Formula	Symmetry	System	Functional	Result
tetragonal Ti₂CuAl	P4/mmm	-	SOGGA11	density of states within about 0.2 eV of the Fermi level 1.325 states/eV per atom; mean Fermi velocity 2.665 10⁵ m/s
cubic ScPdAuSn	F4̄3m	same cell size and shape as ScPdCuSn	MS-PBEl	density of states within about 0.2 eV of the Fermi level 0.372 states/eV per atom; mean Fermi velocity 6.701 10⁵ m/s
orthorhombic Ta₂NbAsP₂	Amm2	uniaxial strain ∥ [001]: -3%	TM	density of states within about 0.2 eV of the Fermi level 0.136 states/eV per atom; energy relative to the unstrained cell 10.21 meV/atom; uniaxial stress, positive in tension -6.676 GPa
tetragonal Sr₂MgZn	P4/mmm	[100]–[001] shear strain: +1.12%	SCAN	density of states within about 0.2 eV of the Fermi level 0.750 states/eV per atom; mean Fermi velocity 4.468 10⁵ m/s; energy relative to the unstrained cell 0.398 meV/atom; shear stress 0.325 GPa
LaCo2Si	R-3m	-	HSE06	density of states within about 0.2 eV of the Fermi level 0.403 states/eV per atom; mean Fermi velocity 4.462 10⁵ m/s; shear modulus (Hill average) 37.05 GPa; Young's modulus (Hill average) 100.0 GPa; elastic constant C11 207.8 GPa; elastic constant C12 61.02 GPa
orthorhombic Mo₂PtNi	Pmm2	same cell size and shape as Mo₂PtAg	LAK	density of states within about 0.2 eV of the Fermi level 0.791 states/eV per atom; mean Fermi velocity 3.412 10⁵ m/s
ScNbC2	R-3m	-	r2SCAN-L	density of states within about 0.2 eV of the Fermi level 0.149 states/eV per atom
Pb2CrO4	I4/mmm	-	PBEsol+SOC	density of states within about 0.2 eV of the Fermi level 0.399 states/eV per atom; largest spin moment on one atom 1.916 μB; largest orbital moment on one atom, in size 0.005 μB
orthorhombic NiAu₂CuSn₂	Immm	-	WC	density of states within about 0.2 eV of the Fermi level 0.441 states/eV per atom
orthorhombic NbMo₂Al	Ama2	same cell size and shape as WMo₂Al	r²SCAN	density of states within about 0.2 eV of the Fermi level 0.618 states/eV per atom
V2MoTe6	C2/m	-2.25% uniaxial strain along [010]	SOGGA	density of states within about 0.2 eV of the Fermi level 0.499 states/eV per atom
A15 V₃Ge	Pm3̄n	uniaxial strain ∥ [110]: -1.2%	WC	density of states within about 0.2 eV of the Fermi level 1.547 states/eV per atom
hexagonal FePb	P6/mmm	-	r²SCAN	density of states within about 0.2 eV of the Fermi level 0.555 states/eV per atom; spin polarisation near the Fermi level -23.83 %; largest spin moment on one atom 2.877 μB
ZrVRu2	Fm-3m	-	optB88-vdW	density of states within about 0.2 eV of the Fermi level 1.350 states/eV per atom; mean Fermi velocity 2.220 10⁵ m/s
orthorhombic RuB	Immm	-	PBEsol	density of states within about 0.2 eV of the Fermi level 0.295 states/eV per atom; mean Fermi velocity 6.373 10⁵ m/s; Drude plasma energy (mean over directions) 5.812 eV; resistivity times mean free path, ρλ (mean over directions) 9.976 10⁻¹⁶ Ω m²
monoclinic ZrHfSe₂Te₂	P2/m	same cell size and shape as ZrTiSe₂Te₂	rVV10	density of states within about 0.2 eV of the Fermi level 0.219 states/eV per atom
Sc3GeTe2	P-3m1	-	r²SCAN	density of states within about 0.2 eV of the Fermi level 0.424 states/eV per atom; Drude plasma energy (mean over directions) 3.563 eV; Drude plasma energy (in the basal plane) 3.617 eV; Drude plasma energy (along c) 3.451 eV; resistivity times mean free path, ρλ (mean over directions) 21.33 10⁻¹⁶ Ω m²; resistivity times mean free path, ρλ (in the basal plane) 20.78 10⁻¹⁶ Ω m²
Au2ZnGa2	P-3m1	-	MS0	density of states within about 0.2 eV of the Fermi level 0.209 states/eV per atom
cubic LaYPtPd	F4̄3m	-	OFR2	density of states within about 0.2 eV of the Fermi level 0.645 states/eV per atom; mean Fermi velocity 5.966 10⁵ m/s
LaZnAl	Ima2	-	HSE06	density of states within about 0.2 eV of the Fermi level 0.337 states/eV per atom
orthorhombic Pt₂B	Pnnm	-	r²SCAN	density of states within about 0.2 eV of the Fermi level 0.206 states/eV per atom; shear modulus (Hill average) 62.47 GPa; Young's modulus (Hill average) 172.5 GPa; Poisson's ratio (Hill average) 0.381; longitudinal speed of sound in a polycrystal 4.370 km/s; transverse speed of sound in a polycrystal 1.919 km/s
monoclinic NiAg₄Sn	C2/m	same cell size and shape as PdAg₄Sn	AM05	density of states within about 0.2 eV of the Fermi level 0.438 states/eV per atom
orthorhombic Y₂Au₂Ga	Cmmm	-	LDA	density of states within about 0.2 eV of the Fermi level 0.642 states/eV per atom
trigonal SrMgAg₂Zn₂	P3̄m1	-	r2SCAN+SOC	density of states within about 0.2 eV of the Fermi level 0.403 states/eV per atom
orthorhombic Nb₃Mo₃RuRh	Pmm2	-	HSEsol	density of states within about 0.2 eV of the Fermi level 0.743 states/eV per atom
tetragonal SnAgIn	P4/nmm	-	N12	density of states within about 0.2 eV of the Fermi level 0.358 states/eV per atom
trigonal HfTaN	P3m1	-	TM	density of states within about 0.2 eV of the Fermi level 0.222 states/eV per atom; mean Fermi velocity 4.659 10⁵ m/s; Drude plasma energy (mean over directions) 3.362 eV; Drude plasma energy (in the basal plane) 3.079 eV; Drude plasma energy (along c) 3.865 eV; resistivity times mean free path, ρλ (mean over directions) 24.84 10⁻¹⁶ Ω m²
TiAg	Pmma	-	r²SCAN	density of states within about 0.2 eV of the Fermi level 0.744 states/eV per atom; mean Fermi velocity 3.896 10⁵ m/s; spin polarisation near the Fermi level -2.93 %; largest spin moment on one atom 1.147 μB
trigonal Rh₃Ag₂Sb	P3̄m1	-	vdW-DF-cx	density of states within about 0.2 eV of the Fermi level 0.902 states/eV per atom
rhombohedral InSi₂	R3̄m	-	HSE06	density of states within about 0.2 eV of the Fermi level 0.218 states/eV per atom; mean Fermi velocity 13.59 10⁵ m/s
NbMo5PtCu	Pmm2	-	HSE06	density of states within about 0.2 eV of the Fermi level 0.829 states/eV per atom
orthorhombic BaSnZnSb₂	Cmc2₁	under 1 GPa	PBEsol	density of states within about 0.2 eV of the Fermi level 0.182 states/eV per atom